Computed values

Cs2CaCd2S4 (C2/m), +2.4% uniaxial strain along [100], other dimensions held / MACE-MPA-0 (machine-learned potential) / energy difference ΔE with respect to the unstrained lattice 2.119 meV atom⁻¹ / uniaxial stress σ (positive in tension) 0.900 GPa
Ga2 Mg1 S2 Te2 (C2) / HSE06 hybrid DFT / calculated lowest direct band-gap energy E_dir 2.416 eV / VRH shear modulus G 19.95 GPa / E_VRH 50.38 GPa / Poisson's ratio (Hill) 0.262 / polycrystalline longitudinal sound velocity 3.846 km/s / transverse acoustic velocity vT in polycrystalline form 2.183 km/s
CdI2-type SnSe2 / r2SCAN+D3(BJ) (remark: without LO-TO splitting) / highest phonon wavenumber at q = 0 (without LO–TO splitting) 251 cm⁻¹
Al1 Co4 Nb1 (F-43m) / GGA-PBEsol / formation enthalpy -0.27 eV/atom
Cr5 Ta1 (P6/mmm) / PET-OMat-S (machine-learned potential) / formation enthalpy 0.24 eV/atom
Cd3 Mg2 O6 Zn1 (C2) / GGA-PBEsol / minimum optical phonon frequency ω_min at the Γ point (imaginary modes negative) 53.76 cm⁻¹
Co1 Ti2 (I4/mcm) / r2SCAN meta-GGA / DOS within ~0.2 eV of EF 1.128 states/eV per atom
Cu1 Hf1 Mo1 (P4/nmm) / PET-OMat-S (machine-learned potential) / bulk elastic modulus 162 GPa
Cd2 Pb4 S3 Se3 (C2/m), +2.25% uniaxial strain along [010], other dimensions held / GGA-PBEsol / minimum optical phonon frequency ω_min at the Γ point (imaginary modes negative) -33.14 cm⁻¹
C2 N2 Ta1 Zr3 (P-6m2) / r2SCAN meta-GGA / calculated Eg 0.00 eV
C1 Mg1 Sc2 (R-3m) / HSE06 hybrid DFT / volume 19.2 Å^3/atom
LaBrClI (Pm) / GGA-PBEsol (remark: without LO-TO splitting) / highest phonon wavenumber at q = 0 (without LO–TO splitting) 210 cm⁻¹